Simulation summary

## amorphous In-Ga-Zn oxide (In:Ga:Zn = 1:4:1), O atom (bonded to 3 In; 3.13 Å from the defect) at interstitial H (charge +1; as a hydroxyl; nearest metals Zn at 2.4 Å, In at 2.7 Å, In at 2.8 Å, Zn at 2.9 Å and Ga at 3.2 Å)
HSE06 on r²SCAN geometries results
remark: such values missed their lab check; a learned potential made the glass; the sign means little, as η is near 1
¹⁷O quadrupolar coupling constant C_Q: 3.66 MHz

## a-In-Zn-O (cation ratio In:Zn = 1:2), O atom (bonded to 2 In and 2 Zn; 3.41 Å from the defect) at interstitial H (charge +1; as a hydroxyl; nearest metals Zn at 2.5 Å, Zn at 2.5 Å, Zn at 2.7 Å, Zn at 2.7 Å and In at 2.8 Å)
LAK on r²SCAN geometries results
remark: such values missed their lab check; a learned potential made the glass
¹⁷O quadrupolar coupling constant C_Q: -3.28 MHz

## amorphous InGaZnO_x (In/Ga/Zn molar ratio 5/1/3), O atom (bonded to 2 In and 1 Zn; 3.22 Å from the defect) at an O vacancy (charge 0; the missing O was bonded to 2 In and 2 Zn; nearest metals Zn at 1.5 Å, In at 1.9 Å, In at 2.0 Å, Zn at 2.9 Å and Zn at 3.5 Å)
LAK on r²SCAN geometries results
remark: such values missed their lab check; a learned potential made the glass; the structure isn't a minimum in HSE06
¹⁷O quadrupolar coupling constant C_Q: 4.78 MHz

## a-Ga-Zn-O (cation ratio Ga:Zn = 5:1), O atom (bonded to 3 Ga; 2.66 Å from the defect) (the lower in coupling of 2 such) at an O vacancy holding two H (charge 0; as two H on metals; the missing O was bonded to 3 Ga; nearest metals Ga at 1.7 Å, Ga at 1.9 Å, Ga at 2.3 Å, Ga at 3.3 Å and Ga at 3.4 Å)
LAK on r²SCAN geometries results
remark: such values missed their lab check; a learned potential made the glass
¹⁷O quadrupolar coupling constant C_Q: 3.82 MHz

## amorphous In-Zn oxide (In:Zn = 2:1), O atom (bonded to 2 In and 1 Zn; 3.12 Å from the defect) at two interstitial H from a split H2 (charge 0; as one H on metal and a hydroxyl; the metals nearest to either H are Zn at 1.7 Å, In at 2.1 Å, In at 2.6 Å, In at 2.8 Å and In at 2.9 Å)
LAK on r²SCAN geometries results
remark: such values missed their lab check; a learned potential made the glass
¹⁷O quadrupolar coupling constant C_Q: 5.05 MHz

## a-Ga-Zn-O (cation ratio Ga:Zn = 2:1), O atom (bonded to 2 Ga and 1 Zn; to 1 Ga and 2 Zn without the defect; 3.42 Å from the defect) at interstitial H (charge +1; as a hydroxyl; nearest metals Ga at 2.3 Å, Ga at 2.6 Å, Ga at 2.7 Å, Ga at 3.1 Å and Ga at 3.3 Å)
LAK on r²SCAN geometries results
remark: such values missed their lab check; a learned potential made the glass; includes a lasting rearrangement of the glass
¹⁷O quadrupolar coupling constant C_Q: 5.80 MHz

## amorphous In-Ga-Zn oxide (In:Ga:Zn = 10:1:1), O atom (bonded to 4 In; 2.82 Å from the defect) at an O vacancy holding one H (charge -1; as H on metal; the missing O was bonded to 4 In; nearest metals In at 1.7 Å, In at 1.9 Å, In at 2.6 Å, In at 2.6 Å and In at 4.0 Å)
HSE06 on r²SCAN geometries results
remark: such values missed their lab check; a learned potential made the glass; it may ionize in a larger cell; metals trap two of the electrons, and in HSE06 such forms are almost never as stable as charge +1
¹⁷O quadrupolar coupling constant C_Q: 2.81 MHz

## a-In-Ga-O (cation ratio In:Ga = 1:5), O atom (bonded to 1 In and 2 Ga; to 1 In and 3 Ga without the defect; 3.50 Å from the defect) at interstitial H (charge -1; as a hydroxyl; nearest metals Ga at 2.4 Å, Ga at 2.6 Å, Ga at 2.7 Å, Ga at 2.7 Å and Ga at 2.8 Å)
r²SCAN results
remark: such values missed their lab check; a learned potential made the glass; metals trap two of the electrons, and in HSE06 such forms are almost never as stable as charge +1
¹⁷O quadrupolar coupling constant C_Q: 5.77 MHz
electric field gradient asymmetry parameter: 0.44

## a-In-Ga-O (cation ratio In:Ga = 2:1), O atom (bonded to 2 In and 1 Ga; 3.19 Å from the defect) at an O vacancy holding two H (charge +2; as one H on metal and a hydroxyl; the missing O was bonded to 2 In and 2 Ga; nearest metals Ga at 1.9 Å, In at 2.2 Å, In at 2.3 Å, Ga at 3.3 Å and Ga at 3.5 Å)
LAK on r²SCAN geometries results
remark: such values missed their lab check; a learned potential made the glass
¹⁷O quadrupolar coupling constant C_Q: 3.56 MHz

## a-In-Ga-O (cation ratio In:Ga = 1:2), O atom (bonded to 1 In and 3 Ga; to 3 Ga without the defect; 2.43 Å from the defect) at interstitial H (charge -1; as H on metal; nearest metals Ga at 1.7 Å, In at 2.1 Å, Ga at 2.5 Å, Ga at 3.1 Å and Ga at 3.4 Å)
HSE06 on r²SCAN geometries results
remark: such values missed their lab check; a learned potential made the glass; usually not the lowest form at this charge
¹⁷O quadrupolar coupling constant C_Q: 3.17 MHz

## a-Ga-Zn-O (cation ratio Ga:Zn = 1:1), O atom (bonded to 2 Ga and 1 Zn at 1.81 to 2.27 Å), defect-free, melt-quenched sample 7
HSE06 on r²SCAN geometries results
remark: such values missed their lab check; a learned potential made the glass; the sign means little, as η is near 1
¹⁷O quadrupolar coupling constant C_Q: 4.64 MHz

## a-In-Ga-O (cation ratio In:Ga = 3:1), O atom (bonded to 3 In; 3.77 Å from the defect) at an O vacancy holding one H (charge +1; as H on metal; the missing O was bonded to 3 In and 1 Ga; nearest metals In at 2.1 Å, In at 2.1 Å, Ga at 2.4 Å, In at 2.6 Å and In at 3.6 Å)
r²SCAN results
remark: such values missed their lab check; a learned potential made the glass
¹⁷O quadrupolar coupling constant C_Q: 4.55 MHz
electric field gradient asymmetry parameter: 0.59

## amorphous In-Ga-Zn oxide (In:Ga:Zn = 2:3:1), O atom (bonded to 2 In, 1 Ga and 1 Zn; 3.05 Å from the defect) at an O vacancy (charge 0; the missing O was bonded to 2 In and 1 Ga; nearest metals Ga at 1.5 Å, In at 2.4 Å, In at 2.5 Å, Zn at 2.9 Å and Ga at 2.9 Å)
r²SCAN results
remark: such values missed their lab check; a learned potential made the glass
¹⁷O quadrupolar coupling constant C_Q: -2.06 MHz
electric field gradient asymmetry parameter: 0.50

## amorphous In-Ga-Zn oxide (In:Ga:Zn = 5:1:6), O atom (bonded to 2 In and 2 Zn; 3.59 Å from the defect) (the lower in coupling of 2 such) at interstitial H (charge -1; as a hydroxyl; nearest metals Zn at 2.3 Å, Zn at 2.4 Å, Zn at 2.5 Å, In at 2.5 Å and Zn at 2.8 Å)
LAK on r²SCAN geometries results
remark: such values missed their lab check; a learned potential made the glass; it may ionize in a larger cell; metals trap two of the electrons, and in HSE06 such forms are almost never as stable as charge +1; the sign means little, as η is near 1
¹⁷O quadrupolar coupling constant C_Q: -2.47 MHz

## amorphous InGaZnO_x (In/Ga/Zn molar ratio 3/1/2), O atom (bonded to 2 In and 2 Zn; 3.90 Å from the defect) at interstitial H (charge +1; as a hydroxyl; nearest metals Ga at 2.3 Å, In at 2.7 Å, In at 2.7 Å, In at 2.9 Å and In at 2.9 Å)
LAK on r²SCAN geometries results
remark: such values missed their lab check; a learned potential made the glass; includes a lasting rearrangement of the glass
¹⁷O quadrupolar coupling constant C_Q: 1.95 MHz

## amorphous InGaZnO_x (In/Ga/Zn molar ratio 2/1/3), O atom (bonded to 1 In, 1 Ga and 2 Zn at 1.98 to 2.28 Å), defect-free, melt-quenched sample 6
r²SCAN results
remark: such values missed their lab check; a learned potential made the glass
¹⁷O quadrupolar coupling constant C_Q: 2.14 MHz
electric field gradient asymmetry parameter: 0.44